{"compound": "amorphous SiO2 film surface with an areal OH density of 4.1/nm²", "system": "reaction [C2H3O2]* + Hf(NMe2)4 → NMe2* + [C2H3O2]Hf(NMe2)3 (Hf(NMe2)4 = tetrakis(dimethylamido)hafnium) at a full inhibitor layer of acetic acid (bound by AcOH + OH* → C2H3O2* + H2O; 3.4 per nm²), supercell area 1.45 nm², p_gas = 10 Pa", "method": "transition-state theory on ωB97M-V//r²SCAN+rVV10", "remark": "not checked against measurements; one patch of a glass that a learned potential made; the slab has a lower form; with estimated vibrations", "Arrhenius desorption energy E_des of the gaseous product, T = 250 °C [eV]": 1.03, "lg(k_des/s⁻¹) for gaseous product desorption, T = 250 °C": 11.1}
{"compound": "a-InGaZnO4 (low density, 5.53 g/cc)", "system": "O atom (bonded to 2 In and 1 Zn; 3.84 Å from the defect) at an O vacancy holding two H (charge +2; as one H on metal and a hydroxyl; the missing O was bonded to 2 In, 1 Ga and 1 Zn; nearest metals Ga at 1.7 Å, Zn at 2.0 Å, In at 2.6 Å, In at 2.9 Å and Ga at 3.1 Å)", "method": "HSE06 on r²SCAN geometries", "remark": "such values missed their lab check; a learned potential made the glass", "¹⁷O QCC (C_Q) [MHz]": 3.83}
{"compound": "unsupported c-ZrO2(111) film (P-43m, 5 cation layers)", "system": "1 HF adsorbed on each surface per 45 Å² cell", "method": "one-shot HSE06 on r²SCAN+rVV10 orbitals and geometries", "remark": "not checked against measurements", "relative energy of the parent bulk polymorph, referenced to bulk monoclinic P21/c [meV per cation]": 126.6}
{"compound": "W", "space_group": "Im-3m", "system": "P bound to a monovacancy, phosphorus uptake from gaseous P2 at a site bordered by 14 W, counting the cost of creating the vacancy", "method": "PBEsol on rescaled r²SCAN geometries", "remark": "not checked against measurements", "E_sol (no ZPE) [eV]": -0.15, "ZPE-corrected solution energy (ZPE from r2SCAN) [eV]": -0.14}